Formula  Space group  Case  Functional  Result
tetragonal VHf2C3(110) surface  I4/mmm, no. 139  4.5 Å thick layer  PBEsol+DMFT  long-time d-shell moment in the paramagnet (maximum over sites) 0.170 μ_B; largest instantaneous d-shell magnetic moment 1.752 μ_B; quasiparticle mass enhancement 1/Z 1.131
tetragonal Ir8BaP4(110) surface  I4/m, no. 87  7.3 Å thick layer  DFT-PBEsol  workfunction 5.32 eV
orthorhombic Zn2SSe  Pmm2, no. 25  P_S (site 1 of 3), 1 out of 6  PET-MAD-S 1.6+D3(BJ) (machine-learned potential)  energy of substitution 2.31 eV
HfTa5Mo4  P4/mmm  (110) surface, 6.8 Å film  r2SCAN+rVV10  calculated energy gap 0.00 eV
rhombohedral RhNb4  R-3m, no. 166  Va_Rh[0], simulation box of 35 atoms  DFT (r2SCAN)  electronic density of states near the Fermi level (within about 0.4 eV) 0.879 states/eV per atom
Li2RuSnO6  Pnn2  -  DFT (r2SCAN)  enthalpy of formation -1.55 eV/atom
orthorhombic Ga4AuIr3Sr2  C222, no. 21  Pb_Ga (site 1 of 3), 1 out of 12  BEEF-vdW  electronic density of states near the Fermi level (within about 0.4 eV) 0.488 states/eV per atom
tetragonal SnRb2Br5Cl  I4mm, no. 107  -  PET-OMat-S+D3(BJ) (machine-learned potential)  enthalpy of formation -1.56 eV/atom